DFT results

| Crystal | Symmetry | Case | Functional | Result |
|---|---|---|---|---|
| TiSnS3Se | Imm2, #44 | point defect Te_Se, 1/6 substitution | HLE17 | density of states within about 0.4 eV of the Fermi energy 0.187 states/eV per atom |
| Sc5Si3 | P6_3/mcm, #193 | point defect Y_Sc (15-fold site), 1/30 substitution | optB88-vdW | density of states within about 0.4 eV of the Fermi energy 0.689 states/eV per atom |
| Zr2Pt4S6AsSe5 | Cm, #8 | near pair | GFN1-xTB (tight binding) | density of states within about 0.4 eV of the Fermi energy 0.325 states/eV per atom |
| Zr4V3Fe3W2 | R-3m, #166 | - | BEEF-vdW | density of states within about 0.4 eV of the Fermi energy 1.201 states/eV per atom; degree of spin polarisation around E_F 0.72 %; largest atomic spin magnetic moment 1.773 Bohr magnetons |